## amorphous In-Ga-Zn oxide (In:Ga:Zn = 1:4:1), O atom (bonded to 2 In and 2 Ga; 3.54 Å from the defect) at an O vacancy (charge +2; the missing O was bonded to 3 Ga; nearest metals Ga at 2.4 Å, Ga at 2.8 Å, Ga at 2.9 Å, Ga at 3.2 Å and Ga at 3.3 Å)
HSE06 on r2SCAN geometries results
remark: such values missed their lab check; a learned potential made the glass; includes a lasting rearrangement of the glass
¹⁷O QCC (C_Q): 3.54 MHz

## amorphous gallium zinc oxide with an atomic Ga:Zn ratio of 1:1, O atom (bonded to 2 Ga and 1 Zn at 1.80 to 1.98 Å), pristine, quenched model 4
LAK on r2SCAN geometries results
remark: such values missed their lab check; a learned potential made the glass
¹⁷O QCC (C_Q): 4.14 MHz

## amorphous gallium zinc oxide with an atomic Ga:Zn ratio of 2:1, O atom (bonded to 2 Ga and 2 Zn; 2.84 Å from the defect) at an O vacancy (charge 0; the missing O was bonded to 3 Ga; nearest metals Ga at 1.5 Å, Ga at 1.9 Å, Ga at 2.2 Å, Ga at 3.1 Å and Zn at 3.4 Å)
LAK on r2SCAN geometries results
remark: such values missed their lab check; a learned potential made the glass; includes a lasting rearrangement of the glass
¹⁷O QCC (C_Q): 2.82 MHz

## a-Ga2O3, O atom (bonded to 3 Ga; 3.29 Å from the defect) at interstitial H (charge +1; as a hydroxyl; nearest metals Ga at 2.4 Å, Ga at 2.4 Å, Ga at 2.6 Å, Ga at 2.7 Å and Ga at 3.4 Å)
r2SCAN meta-GGA results
remark: such values missed their lab check; a learned potential made the glass
¹⁷O QCC (C_Q): 3.25 MHz
asymmetry parameter of the nuclear quadrupole interaction: 0.15

## amorphous In-Ga-Zn oxide (In:Ga:Zn = 2:3:1), O atom (bonded to 3 In and 1 Ga at 1.97 to 2.49 Å), defect-free, quenched sample 7
r2SCAN with semicore states results
remark: such values missed their lab check; a learned potential made the glass
¹⁷O QCC (C_Q): -2.09 MHz

## amorphous gallium zinc oxide with an atomic Ga:Zn ratio of 5:1, O atom (bonded to 3 Ga at 1.88 to 1.89 Å), pristine, quenched model 5
LAK on r2SCAN geometries results
remark: such values missed their lab check; a learned potential made the glass
¹⁷O QCC (C_Q): 5.70 MHz

## amorphous indium zinc oxide with an atomic In:Zn ratio of 1:5, O atom (bonded to 3 In and 1 Zn; 3.88 Å from the defect) at interstitial H (charge -1; as a hydroxyl; nearest metals Zn at 2.5 Å, Zn at 2.5 Å, Zn at 2.6 Å, Zn at 2.7 Å and In at 2.9 Å)
LAK on r2SCAN geometries results
remark: such values missed their lab check; a learned potential made the glass; it may ionize in a larger cell; metals trap two of the electrons, and in HSE06 such forms are almost never as stable as charge +1; includes a lasting rearrangement of the glass; the sign means little, as η is near 1
¹⁷O QCC (C_Q): 2.34 MHz

## a-InGaZnO (In:Ga:Zn = 3:2:1), O atom (bonded to 2 In and 1 Ga at 1.83 to 2.13 Å), pristine, quenched model 7
LAK on r2SCAN geometries results
remark: such values missed their lab check; a learned potential made the glass
¹⁷O QCC (C_Q): 4.84 MHz

## amorphous indium gallium oxide with an atomic In:Ga ratio of 3:1, O atom (bonded to 2 In and 1 Ga; 2.80 Å from the defect) at an O vacancy holding two H (charge +2; as one H on metal and a hydroxyl; the missing O was bonded to 2 In and 2 Ga; nearest metals Ga at 1.8 Å, In at 2.4 Å, Ga at 2.4 Å, In at 2.4 Å and Ga at 3.4 Å)
r2SCAN meta-GGA results
remark: such values missed their lab check; a learned potential made the glass
¹⁷O QCC (C_Q): 4.83 MHz
asymmetry parameter of the nuclear quadrupole interaction: 0.15

## amorphous indium gallium oxide with an atomic In:Ga ratio of 1:2, O atom (bonded to 1 In and 2 Ga; 3.10 Å from the defect) (the higher in coupling of 2 such) at an O vacancy (charge 0; the missing O was bonded to 2 In and 1 Ga; nearest metals Ga at 1.4 Å, In at 2.1 Å, In at 2.5 Å, Ga at 2.9 Å and Ga at 3.3 Å)
LAK on r2SCAN geometries results
remark: such values missed their lab check; a learned potential made the glass
¹⁷O QCC (C_Q): 3.95 MHz

## a-InGaZnO (In:Ga:Zn = 1:3:6), O atom (bonded to 1 In and 2 Zn; 2.92 Å from the defect) at interstitial H (charge -1; as H on metal; nearest metals Zn at 1.6 Å, Zn at 1.7 Å, Zn at 2.9 Å, Zn at 3.1 Å and Zn at 3.2 Å)
LAK on r2SCAN geometries results
remark: such values missed their lab check; a learned potential made the glass; usually not the lowest form at this charge; includes a lasting rearrangement of the glass
¹⁷O QCC (C_Q): 4.22 MHz

## amorphous indium zinc oxide with an atomic In:Zn ratio of 1:2, O atom (bonded to 1 In and 3 Zn; 3.40 Å from the defect) at an O vacancy (charge +2; the missing O was bonded to 1 In and 3 Zn; nearest metals Zn at 2.5 Å, In at 2.8 Å, Zn at 2.9 Å, Zn at 3.0 Å and Zn at 3.1 Å)
HSE06 on r2SCAN geometries results
remark: such values missed their lab check; a learned potential made the glass
¹⁷O QCC (C_Q): 2.02 MHz

## a-InGaZnO (In:Ga:Zn = 2:1:3), O atom (bonded to 3 In and 2 Zn; 2.71 Å from the defect) at an O vacancy (charge 0; the missing O was bonded to 1 In and 3 Zn; nearest metals In at 1.4 Å, Zn at 1.9 Å, Zn at 2.0 Å, Zn at 2.2 Å and Zn at 3.2 Å)
r2SCAN meta-GGA results
remark: such values missed their lab check; a learned potential made the glass
¹⁷O QCC (C_Q): -2.19 MHz
asymmetry parameter of the nuclear quadrupole interaction: 0.10

## amorphous In2O3, O atom (bonded to 4 In; 3.42 Å from the defect) at interstitial H (charge -1; as a hydroxyl; nearest metals In at 2.3 Å, In at 2.6 Å, In at 2.7 Å, In at 2.9 Å and In at 3.0 Å)
HSE06 on r2SCAN geometries results
remark: such values missed their lab check; a learned potential made the glass; metals trap two of the electrons, and in HSE06 such forms are almost never as stable as charge +1; includes a lasting rearrangement of the glass
¹⁷O QCC (C_Q): -2.39 MHz

## amorphous In-Ga oxide (In:Ga = 1:1), O atom (bonded to 2 In and 1 Ga at 1.84 to 2.13 Å), defect-free, quenched sample 8
r2SCAN with semicore states results
remark: such values missed their lab check; a learned potential made the glass
¹⁷O QCC (C_Q): 5.52 MHz

## a-InGaZnO (In:Ga:Zn = 3:1:1), O atom (bonded to 1 In, 1 Ga and 2 Zn at 1.88 to 2.22 Å), pristine, quenched model 6
r2SCAN with semicore states results
remark: such values missed their lab check; a learned potential made the glass
¹⁷O QCC (C_Q): 2.95 MHz

## amorphous gallium zinc oxide with an atomic Ga:Zn ratio of 1:2, O atom (bonded to 3 Ga at 1.87 to 1.89 Å), pristine, quenched model 3
LAK on r2SCAN geometries results
remark: such values missed their lab check; a learned potential made the glass
¹⁷O QCC (C_Q): 5.67 MHz

## a-InGaZnO (In:Ga:Zn = 2:1:2), O atom (bonded to 1 In, 2 Ga and 1 Zn; 2.57 Å from the defect) at an O vacancy with one H 3.5 Å away (charge -1; as H on metal; the missing O was bonded to 2 In and 1 Zn; the metals nearest to the vacant site are In at 1.6 Å, Zn at 1.7 Å, Zn at 1.8 Å, In at 3.6 Å and Zn at 4.0 Å)
LAK on r2SCAN geometries results
remark: such values missed their lab check; a learned potential made the glass; metals trap two of the electrons, and in HSE06 such forms are almost never as stable as charge +1
¹⁷O QCC (C_Q): 1.70 MHz

## amorphous indium zinc oxide with an atomic In:Zn ratio of 2:1, O atom (bonded to 3 In and 1 Zn; 3.53 Å from the defect) at interstitial H (charge -1; as a hydroxyl; nearest metals Zn at 2.3 Å, Zn at 2.4 Å, Zn at 2.7 Å, In at 2.7 Å and In at 3.0 Å)
HSE06 on r2SCAN geometries results
remark: such values missed their lab check; a learned potential made the glass; it may ionize in a larger cell; metals trap two of the electrons, and in HSE06 such forms are almost never as stable as charge +1
¹⁷O QCC (C_Q): 3.00 MHz

## amorphous indium gallium oxide with an atomic In:Ga ratio of 2:1, O atom (bonded to 2 In and 1 Ga; 2.67 Å from the defect) at an O vacancy (charge 0; the missing O was bonded to 2 In and 2 Ga; nearest metals Ga at 1.6 Å, Ga at 1.7 Å, In at 2.6 Å, In at 2.8 Å and Ga at 3.4 Å)
r2SCAN meta-GGA results
remark: such values missed their lab check; a learned potential made the glass; includes a lasting rearrangement of the glass
¹⁷O QCC (C_Q): 4.96 MHz
asymmetry parameter of the nuclear quadrupole interaction: 0.81

## a-InGaZnO4 at a low density of 5.24 g/cm³, O atom (bonded to 2 In and 1 Zn; 2.79 Å from the defect) at an O vacancy with one H 3.1 Å away (charge -1; as H on metal; the missing O was bonded to 1 In, 2 Ga and 1 Zn; the metals nearest to the vacant site are Zn at 1.6 Å, In at 2.0 Å, Ga at 2.3 Å, In at 3.2 Å and Ga at 3.4 Å)
HSE06 on r2SCAN geometries results
remark: such values missed their lab check; a learned potential made the glass; it may ionize in a larger cell; metals trap two of the electrons, and in HSE06 such forms are almost never as stable as charge +1
¹⁷O QCC (C_Q): 4.65 MHz

## amorphous indium zinc oxide with an atomic In:Zn ratio of 1:3, O atom (bonded to 1 In and 3 Zn; 3.49 Å from the defect) at an O vacancy (charge 0; the missing O was bonded to 1 In and 3 Zn; nearest metals Zn at 1.8 Å, Zn at 1.9 Å, In at 2.2 Å, Zn at 2.8 Å and Zn at 3.4 Å)
LAK on r2SCAN geometries results
remark: such values missed their lab check; a learned potential made the glass
¹⁷O QCC (C_Q): -2.54 MHz

## amorphous In-Ga-Zn oxide (In:Ga:Zn = 5:1:6), O atom (bonded to 3 In and 1 Zn; 3.49 Å from the defect) at interstitial H (charge -1; as a hydroxyl; nearest metals Zn at 2.2 Å, Zn at 2.4 Å, In at 2.5 Å, Zn at 2.7 Å and In at 2.7 Å)
r2SCAN meta-GGA results
remark: such values missed their lab check; a learned potential made the glass; it may ionize in a larger cell; metals trap two of the electrons, and in HSE06 such forms are almost never as stable as charge +1
¹⁷O QCC (C_Q): -3.39 MHz
asymmetry parameter of the nuclear quadrupole interaction: 0.12

## amorphous In-Ga-Zn oxide (In:Ga:Zn = 5:1:3), O atom (bonded to 2 In, 1 Ga and 1 Zn; 2.86 Å from the defect) at interstitial H (charge -1; as a hydroxyl; nearest metals Ga at 2.3 Å, Zn at 2.4 Å, In at 2.7 Å, Zn at 2.8 Å and In at 2.9 Å)
r2SCAN meta-GGA results
remark: such values missed their lab check; a learned potential made the glass; it may ionize in a larger cell; metals trap two of the electrons, and in HSE06 such forms are almost never as stable as charge +1; includes a lasting rearrangement of the glass
¹⁷O QCC (C_Q): 3.33 MHz
asymmetry parameter of the nuclear quadrupole interaction: 0.77